According to DFT-r2SCAN, CuHf4P in P4/mcc, no. 124 has an absolute value of eQV_zz/h at the copper nucleus of 20.8 MHz, a position of the highest-frequency peak in the copper NQR spectrum of 10.4 MHz, a principal component of the electric field gradient at the phosphorus site of 7.46 ×10²¹ V/m² and a phosphorus electric field gradient (EFG) asymmetry parameter of 0.00.

According to DFT-r2SCAN, BiBO3 in R-3c, no. 167 has an absolute value of eQV_zz/h at the boron nucleus of 3.00 MHz, a position of the highest-frequency peak in the boron NQR spectrum of 1.50 MHz, a principal component of the electric field gradient at the oxygen site of -6.85 ×10²¹ V/m², an oxygen electric field gradient (EFG) asymmetry parameter of 0.32, an absolute value of eQV_zz/h at the oxygen nucleus of 4.24 MHz and a position of the highest-frequency peak in the oxygen NQR spectrum of 1.25 MHz.

According to r2SCAN+rVV10, Th2LiCs3Se6 in C2/m, no. 12 has an absolute value of eQV_zz/h at the thorium nucleus of 711 MHz and a position of the highest-frequency peak in the thorium NQR spectrum of 213 MHz.

At the r2SCAN+rVV10 level, Cu2CaRb2Cl6 in C2/m, no. 12 shows an absolute value of eQV_zz/h at the calcium nucleus of 0.901 MHz, a position of the highest-frequency peak in the calcium NQR spectrum of 0.186 MHz, a principal component of the electric field gradient at the copper site of 12.0 ×10²¹ V/m², a copper electric field gradient (EFG) asymmetry parameter of 0.02, an absolute value of eQV_zz/h at the copper nucleus of 64.0 MHz and a position of the highest-frequency peak in the copper NQR spectrum of 32.0 MHz.

According to DFT-r2SCAN, Pd2SrBa2 in Immm, no. 71 has an absolute value of eQV_zz/h at the strontium nucleus of 78.9 MHz, a position of the highest-frequency peak in the strontium NQR spectrum of 13.1 MHz, a principal component of the electric field gradient at the palladium site of 7.05 ×10²¹ V/m², a palladium electric field gradient (EFG) asymmetry parameter of 0.91, an absolute value of eQV_zz/h at the palladium nucleus of 112 MHz and a position of the highest-frequency peak in the palladium NQR spectrum of 30.2 MHz.

According to DFT-r2SCAN, Ni9MnCr2 in P4/mmm, no. 123 has an absolute value of eQV_zz/h at the manganese nucleus of 1.93 MHz and a position of the highest-frequency peak in the manganese NQR spectrum of 0.580 MHz.

According to DFT-r2SCAN, Al3CuV2 in P63/mmc, no. 194 has an absolute value of eQV_zz/h at the copper nucleus of 8.41 MHz, a position of the highest-frequency peak in the copper NQR spectrum of 4.21 MHz, a principal component of the electric field gradient at the aluminum site of 0.60 ×10²¹ V/m², an aluminum electric field gradient (EFG) asymmetry parameter of 0.40, an absolute value of eQV_zz/h at the aluminum nucleus of 2.11 MHz and a position of the highest-frequency peak in the aluminum NQR spectrum of 0.616 MHz.

According to r2SCAN+U, PaCo2CsO6 in Cmcm, no. 63 has an absolute value of eQV_zz/h at the cobalt nucleus of 89.7 MHz and a position of the highest-frequency peak in the cobalt NQR spectrum of 18.0 MHz.

At the DFT-r2SCAN level, AlCo9V2 in P4/mmm, no. 123 shows an absolute value of eQV_zz/h at the aluminum nucleus of 0.587 MHz and a position of the highest-frequency peak in the aluminum NQR spectrum of 0.176 MHz.

According to r2SCAN+rVV10, TcTaS4 in Pm, no. 6 has an absolute value of eQV_zz/h at the technetium nucleus of 35.0 MHz and a position of the highest-frequency peak in the technetium NQR spectrum of 5.83 MHz.

At the DFT-r2SCAN level, ZrMo2O8 in P-3m1 shows an absolute value of eQV_zz/h at the molybdenum nucleus of 0.331 MHz and a position of the highest-frequency peak in the molybdenum NQR spectrum of 0.099 MHz.

At the DFT-r2SCAN level, Zn4Cu2Mg in I4/mmm, no. 139 shows an absolute value of eQV_zz/h at the copper nucleus of 19.5 MHz, a position of the highest-frequency peak in the copper NQR spectrum of 9.75 MHz, a principal component of the electric field gradient at the zinc site of -3.44 ×10²¹ V/m², a zinc electric field gradient (EFG) asymmetry parameter of 0.63, an absolute value of eQV_zz/h at the zinc nucleus of 10.2 MHz and a position of the highest-frequency peak in the zinc NQR spectrum of 2.86 MHz.

At the DFT-r2SCAN level, InMg2N in R-3m, no. 166 shows an absolute value of eQV_zz/h at the indium nucleus of 154 MHz, a position of the highest-frequency peak in the indium NQR spectrum of 25.6 MHz, a principal component of the electric field gradient at the nitrogen site of 2.69 ×10²¹ V/m², a nitrogen electric field gradient (EFG) asymmetry parameter of 0.00, an absolute value of eQV_zz/h at the nitrogen nucleus of 1.33 MHz and a position of the highest-frequency peak in the nitrogen NQR spectrum of 0.998 MHz.

At the r2SCAN+U level, V2CaRb3F9 in P-3m1, no. 164 shows an absolute value of eQV_zz/h at the vanadium nucleus of 0.051 MHz and a position of the highest-frequency peak in the vanadium NQR spectrum of 0.011 MHz.

According to r2SCAN+U, MoAl2La3O9 in P-3m1, no. 164 has an absolute value of eQV_zz/h at the molybdenum nucleus of 1.41 MHz and a position of the highest-frequency peak in the molybdenum NQR spectrum of 0.422 MHz.

At the r2SCAN+rVV10 level, ZnTh2BaP4 in Cmcm, no. 63 shows an absolute value of eQV_zz/h at the thorium nucleus of 458 MHz, a position of the highest-frequency peak in the thorium NQR spectrum of 133 MHz, a principal component of the electric field gradient at the zinc site of 1.47 ×10²¹ V/m², a zinc electric field gradient (EFG) asymmetry parameter of 0.88, an absolute value of eQV_zz/h at the zinc nucleus of 4.33 MHz and a position of the highest-frequency peak in the zinc NQR spectrum of 1.17 MHz.

At the r2SCAN+U level, ScNiBi2O6 in Pc, no. 7 shows an absolute value of eQV_zz/h at the scandium nucleus of 8.57 MHz and a position of the highest-frequency peak in the scandium NQR spectrum of 1.79 MHz.

At the DFT-r2SCAN level, CaGeS3O12 in R3c, no. 161 shows an absolute value of eQV_zz/h at the germanium nucleus of 4.09 MHz, a position of the highest-frequency peak in the germanium NQR spectrum of 0.682 MHz, a principal component of the electric field gradient at the sulfur site of -4.69 ×10²¹ V/m², a sulfur electric field gradient (EFG) asymmetry parameter of 0.28, an absolute value of eQV_zz/h at the sulfur nucleus of 7.87 MHz and a position of the highest-frequency peak in the sulfur NQR spectrum of 3.98 MHz.

At the r2SCAN+U level, MgTi2P3O12 in R-3c, no. 167 shows an absolute value of eQV_zz/h at the titanium nucleus of 26.1 MHz, a position of the highest-frequency peak in the titanium NQR spectrum of 5.60 MHz, a principal component of the electric field gradient at the phosphorus site of 1.22 ×10²¹ V/m² and a phosphorus electric field gradient (EFG) asymmetry parameter of 0.41.

At the r2SCAN+rVV10 level, RbSrMgBr5 in C2/c shows an absolute value of eQV_zz/h at the strontium nucleus of 42.1 MHz, a position of the highest-frequency peak in the strontium NQR spectrum of 7.02 MHz, a principal component of the electric field gradient at the magnesium site of 0.46 ×10²¹ V/m², a magnesium electric field gradient (EFG) asymmetry parameter of 0.88, an absolute value of eQV_zz/h at the magnesium nucleus of 2.19 MHz and a position of the highest-frequency peak in the magnesium NQR spectrum of 0.592 MHz.

At the DFT-r2SCAN level, Ru5CoHf2B2 in P4/mbm, no. 127 shows an absolute value of eQV_zz/h at the cobalt nucleus of 18.9 MHz, a position of the highest-frequency peak in the cobalt NQR spectrum of 4.04 MHz, a principal component of the electric field gradient at the boron site of 0.17 ×10²¹ V/m², a boron electric field gradient (EFG) asymmetry parameter of 0.18, an absolute value of eQV_zz/h at the boron nucleus of 0.168 MHz and a position of the highest-frequency peak in the boron NQR spectrum of 0.085 MHz.

According to DFT-r2SCAN, Ca2NiPt4Ga3 in P-4m2 has an absolute value of eQV_zz/h at the nickel nucleus of 4.61 MHz and a position of the highest-frequency peak in the nickel NQR spectrum of 2.30 MHz.

According to r2SCAN+rVV10, C4H18CaCl2O8 in C2/c, no. 15 has an absolute value of eQV_zz/h at the chlorine nucleus of 3.39 MHz and a position of the highest-frequency peak in the chlorine NQR spectrum of 1.94 MHz.

At the DFT-r2SCAN level, BaMgPtAl in R3m shows an absolute value of eQV_zz/h at the magnesium nucleus of 14.2 MHz, a position of the highest-frequency peak in the magnesium NQR spectrum of 4.26 MHz, a principal component of the electric field gradient at the aluminum site of 4.83 ×10²¹ V/m², an aluminum electric field gradient (EFG) asymmetry parameter of 0.00, an absolute value of eQV_zz/h at the aluminum nucleus of 17.1 MHz and a position of the highest-frequency peak in the aluminum NQR spectrum of 5.13 MHz.